Simulation summary

| compound | case | method | remark | spacing of the (q/q−1) and (q+1/q) charge transition levels, U_eff = ε(q/q−1) − ε(q+1/q), at q = -1 [eV] |
|---|---|---|---|---|
| Si vacancy near the interface of SiO2 on Si(001) under 1.5% biaxial tension | depth 7.6 Å in Si (interface 1), site coordinated by 4 Si | DFT-HSE06 | one site in one model; the defect moves or rebonds away from this site; this method missed its lab check | 0.39 |